β-trisilicon tetranitride in P63/m, no. 176, C interstitial (C(i)), μ_tot(q = +1) = 1 μB, μ_tot(q = 0) = 2 μB, q = +1 in a metastable atomic configuration by HISS (remark: one vibration describes it poorly; such values missed their lab check) → 1D effective phonon energy ħΩ, charge +1, +1/0 CCD 100 meV, Huang–Rhys factor in charge state 0, starting from the geometry of charge state +1 35, 1D effective phonon energy ħΩ, charge 0, +1/0 CCD 77 meV
alpha-quartz SiO2 in P3221, vacancy of O next to a vacancy of Si, net spin 1 μB at charge +1 and 0 μB at charge 0 by HSE06 (remark: one charge is never the lowest (negative U); such values missed their lab check) → 1D effective phonon energy ħΩ, charge +1, +1/0 CCD 33 meV, Franck–Condon shift dFC in charge state 0, from the geometry of charge state +1 2.11 eV, Huang–Rhys factor in charge state 0, starting from the geometry of charge state +1 48, 1D effective phonon energy ħΩ, charge 0, +1/0 CCD 39 meV, 0 K emission peak width (FWHM) for capture of a CBM electron by the +1 charge state 0.76 eV
monoclinic hafnium dioxide in P21/c, no. 14, Ag replacing Hf (Ag(Hf)), net magnetization 1 μB (q = 0), 0 μB (q = -1) by r2SCAN (remark: one charge is never the lowest (negative U); such values missed their lab check) → 1D effective phonon energy ħΩ, charge 0, 0/-1 CCD 26 meV, Franck–Condon shift dFC in charge state -1, from the geometry of charge state 0 1.25 eV, Huang–Rhys factor in charge state -1, starting from the geometry of charge state 0 36, 1D effective phonon energy ħΩ, charge -1, 0/-1 CCD 29 meV, 0 K emission peak width (FWHM) for capture of a CBM electron by the 0 charge state 0.54 eV
cubic indium(III) phosphide in F-43m, no. 216, Li replacing In (Li(In)), net magnetization 0 μB (q = 0), 1 μB (q = -1) by HSE06 (remark: one vibration describes it poorly; such values missed their lab check) → 1D effective phonon energy ħΩ, charge 0, 0/-1 CCD 33 meV, 1D effective phonon energy ħΩ, charge -1, 0/-1 CCD 23 meV
InGaZnO4 in P2/m, Zn on Ga's site, with its cations ordered, net spin 2 μB at charge +1 and 1 μB at charge 0, in a metastable form at charge +1 by HSE06 (remark: such values missed their lab check) → 1D effective phonon energy ħΩ, charge +1, +1/0 CCD 21 meV, Franck–Condon shift dFC in charge state 0, from the geometry of charge state +1 0.89 eV, Huang–Rhys factor in charge state 0, starting from the geometry of charge state +1 24, 1D effective phonon energy ħΩ, charge 0, +1/0 CCD 31 meV, 0 K emission peak width (FWHM) for capture of a CBM electron by the +1 charge state 0.41 eV
monoclinic ZrO2 in P21/c, interstitial F, net spin 2 μB at charge +1 and 1 μB at charge 0, in a metastable form at charge 0 by r2SCAN (remark: the same atoms are lower as another defect; such values missed their lab check) → 1D effective phonon energy ħΩ, charge +1, +1/0 CCD 29 meV, Franck–Condon shift dFC in charge state 0, from the geometry of charge state +1 1.19 eV, Huang–Rhys factor in charge state 0, starting from the geometry of charge state +1 30, 1D effective phonon energy ħΩ, charge 0, +1/0 CCD 35 meV, 0 K emission peak width (FWHM) for capture of a CBM electron by the +1 charge state 0.49 eV
diamond cubic Si in Fd-3m, Y on Si's site, net spin 0 μB at charge +1 and 1 μB at charge 0 by HISS (remark: one vibration describes it poorly; such values missed their lab check) → 1D effective phonon energy ħΩ, charge +1, +1/0 CCD 10 meV, Huang–Rhys factor in charge state 0, starting from the geometry of charge state +1 19, 1D effective phonon energy ħΩ, charge 0, +1/0 CCD 9 meV, 0 K emission peak width (FWHM) for capture of a CBM electron by the +1 charge state 0.03 eV
wurtzite zinc(II) oxide in P63mc, no. 186, O vacancy (V(O)), net magnetization 1 μB (q = +1), 0 μB (q = 0) by r2SCAN (remark: one charge is never the lowest (negative U); such values missed their lab check) → 1D effective phonon energy ħΩ, charge +1, +1/0 CCD 12 meV, Franck–Condon shift dFC in charge state 0, from the geometry of charge state +1 1.00 eV, Huang–Rhys factor in charge state 0, starting from the geometry of charge state +1 44, 1D effective phonon energy ħΩ, charge 0, +1/0 CCD 19 meV
alpha-gallium(III) nitride, Si–Cd complex (Si(Ga)–Cd(Ga)), net magnetization 1 μB (q = +1), 0 μB (q = 0) by HSE06 (remark: such values missed their lab check) → 1D effective phonon energy ħΩ, charge +1, +1/0 CCD 30 meV, Franck–Condon shift dFC in charge state 0, from the geometry of charge state +1 0.47 eV, Huang–Rhys factor in charge state 0, starting from the geometry of charge state +1 10, 1D effective phonon energy ħΩ, charge 0, +1/0 CCD 37 meV, 0 K emission peak width (FWHM) for capture of a CBM electron by the +1 charge state 0.39 eV
bixbyite indium sesquioxide in Ia-3, no. 206, O interstitial (O(i)), net magnetization 1 μB (q = +1), 0 μB (q = 0) by HSE06 (remark: such values missed their lab check) → 1D effective phonon energy ħΩ, charge +1, +1/0 CCD 32 meV, Franck–Condon shift dFC in charge state 0, from the geometry of charge state +1 1.53 eV, Huang–Rhys factor in charge state 0, starting from the geometry of charge state +1 38, 1D effective phonon energy ħΩ, charge 0, +1/0 CCD 38 meV
zinc blende SiGe in F-43m, no. 216, Ge interstitial (Ge(i)), ordered alloy, total magnetic moment 1 μB for q = +1 and 0 μB for q = 0, metastable configuration for q = +1 by r2SCAN (remark: one charge is never the lowest (negative U); the same atoms are lower as another defect; one vibration describes it poorly; one charge would lose its carrier to a band; such values missed their lab check) → 1D effective phonon energy ħΩ, charge +1, +1/0 CCD 10 meV, Huang–Rhys factor in charge state 0, starting from the geometry of charge state +1 27, 1D effective phonon energy ħΩ, charge 0, +1/0 CCD 15 meV, 0 K emission peak width (FWHM) for capture of a CBM electron by the +1 charge state 0.11 eV
4H-SiC in P63mc, Be on Si's site next to interstitial H, on the quasi-cubic site of Si, net spin 1 μB at charge 0 and 0 μB at charge -1, in a metastable form at charge -1 by HISS (remark: such values missed their lab check) → 1D effective phonon energy ħΩ, charge 0, 0/-1 CCD 52 meV, Franck–Condon shift dFC in charge state -1, from the geometry of charge state 0 0.76 eV, Huang–Rhys factor in charge state -1, starting from the geometry of charge state 0 9.4, 1D effective phonon energy ħΩ, charge -1, 0/-1 CCD 77 meV, 0 K emission peak width (FWHM) for capture of a CBM electron by the 0 charge state 0.56 eV
α-aluminium oxide, Cr replacing Al (Cr(Al)), net magnetization 1 μB (q = +2), 2 μB (q = +1) by r2SCAN (remark: such values missed their lab check) → 1D effective phonon energy ħΩ, charge +2, +2/+1 CCD 62 meV, Franck–Condon shift dFC in charge state +1, from the geometry of charge state +2 1.02 eV, Huang–Rhys factor in charge state +1, starting from the geometry of charge state +2 13, 1D effective phonon energy ħΩ, charge +1, +2/+1 CCD 66 meV, 0 K emission peak width (FWHM) for capture of a CBM electron by the +2 charge state 0.71 eV